Computed values

1. the gas-phase dissociation MgH(NEt2) → MgH + NEt2: ωB97M-V//ωB97X-D3(BJ) (remark: not checked against measurements) BDE(0 K) 3.09 eV